Simulation summary

crystal; case; functional; remark; result
Ag_Ni substitutional defect in amorphous Ni₆₀Nb₄₀; averaged over the different sites; RPBE on r2SCAN geometries; "not checked against measurements; a learned potential made the glass; only 2 sites gave a value"; substitution energy with bulk Ag and bulk Ni as reference states 1.58 eV
substitutional I at the Al site 4.2 Å below the Al/Ru-terminated RuAl(110) surface; -; BEEF-vdW on rescaled rev-vdW-DF2 geometries; the same calculation in rev-vdW-DF2 missed its lab check on pure metals; energy to replace one aluminum atom with iodine, referred to gaseous HI less half a molecule of H₂ and to solid aluminum 3.36 eV
Be on Ru's site in amorphous Ru72B28; mean over sites; PBEsol on r2SCAN geometries; "not checked against measurements; a learned potential made the glass"; substitution energy with bulk Be and bulk Ru as reference states -0.53 eV
K_Mo substitutional defect in amorphous MoN; averaged over the different sites; PBEsol on r2SCAN geometries; "not checked against measurements; a learned potential made the glass"; substitution energy with bulk K and bulk Mo as reference states 3.19 eV
substitutional Ti at the Co site 1.9 Å below the Co/Si-terminated CoSi₂(110) surface; titanium relaxes away from the ideal site; rev-vdW-DF2; "this method missed its lab check on pure metals; metastable, as the impurity lies lower away from the site"; substitution energy of Ti for Co relative to solid Ti and ferromagnetic bulk Co 1.28 eV
Ir_N in the outermost plane of the TiN(100) surface; iridium relaxes away from the ideal site; RPBE on rescaled rev-vdW-DF2 geometries; "the same calculation in rev-vdW-DF2 missed its lab check on pure metals; run without spin, though it may be magnetic"; "energy to substitute Ir for N, with Ir from Ir(s) and N released as gaseous NH₃ minus 3/2 H₂ 1.82 eV; ΔE_seg (this site minus the equivalent site at 4.3 Å depth) -4.41 eV"
Ta-site V in amorphous TaC; averaged over the different sites; DFT-r2SCAN; "not checked against measurements; a learned potential made the glass"; substitution energy with bulk V and bulk Ta as reference states 0.43 eV
Zr in place of one W atom 3.1 Å below the Si-terminated tetragonal WSi2(112) surface; -; RPBE on rescaled rev-vdW-DF2 geometries; the same calculation in rev-vdW-DF2 missed its lab check on pure metals; "substitution energy E_sub (Zr on the W site, elemental solid reference states) 0.05 eV; ΔE_seg (this site minus the equivalent site at 5.1 Å depth) -0.34 eV"